Simulation summary

DFT (r2SCAN) run on tetragonal La₂Rh₄P₃ (No. 119) finished: mean imaginary part of the interband dielectric function from 800 to 2500 nm = 33
DFT (r2SCAN) run on Mn₂GaC MAX phase finished: mean imaginary part of the interband dielectric function from 800 to 2500 nm = 29
r2SCAN+rVV10 run on Nb3Te4 (P63/m) finished: mean imaginary part of the interband dielectric function from 800 to 2500 nm = 8.5
DFT (r2SCAN) run on SrMg2Ga6 (Immm) finished: mean imaginary part of the interband dielectric function from 800 to 2500 nm = 23